First-principles data

Be<sub>11</sub>Ni<sub>2</sub>Ti<sub>5</sub> (space group #166) by DFT (r2SCAN) => calculated E<sub>g</sub> 0.00 eV
Sc<sub>2</sub>BiSe<sub>3</sub>Br<sub>3</sub> (space group #11) by hybrid DFT (HSE06) => calculated E<sub>g</sub> 2.46 eV
NiReP (space group #62) by DFT (r2SCAN) => calculated E<sub>g</sub> 0.00 eV
NiLiSi<sub>2</sub> (space group #63) by DFT (r2SCAN) => calculated E<sub>g</sub> 0.00 eV
AuTlS (space group #74) by hybrid DFT (HSE06) => calculated E<sub>g</sub> 0.00 eV
Hg<sub>3</sub>Pb<sub>4</sub>Br<sub>10</sub> (space group #97) by r2SCAN+rVV10 => calculated E<sub>g</sub> 1.70 eV
TlLaSe2 (space group R-3m) by HSEsol => calculated E<sub>g</sub> 1.96 eV
Zr<sub>2</sub>U<sub>2</sub>Ba<sub>3</sub>O<sub>13</sub> (space group #139), spin-paired calculation by DFT (r2SCAN) => calculated E<sub>g</sub> 1.94 eV
NaHClF (space group #46) by hybrid DFT (HSE06) => calculated E<sub>g</sub> 6.20 eV
CsBS<sub>2</sub> (space group #71) by hybrid DFT (HSE06) => calculated E<sub>g</sub> 3.60 eV
LiCs<sub>2</sub>P (space group #194) by GW (G0W0 from r2SCAN) => calculated E<sub>g</sub> 1.05 eV
IrCr<sub>3</sub>N (space group #115) by DFT (PBEsol) => calculated E<sub>g</sub> 0.00 eV
CuFe<sub>3</sub>Ti<sub>4</sub> (space group #229) by DFT (r2SCAN) => calculated E<sub>g</sub> 0.00 eV
ZnNdSbO (space group #129) by hybrid DFT (HSE06) (remark: 4f levels left out) => calculated E<sub>g</sub> 0.76 eV
SrAl2P2 (space group P63/mmc) by hybrid DFT (HSE06) => calculated E<sub>g</sub> 0.68 eV
Rb3Mn2Ge2O8 (space group P1) by DFT (PBE) => calculated E<sub>g</sub> 0.12 eV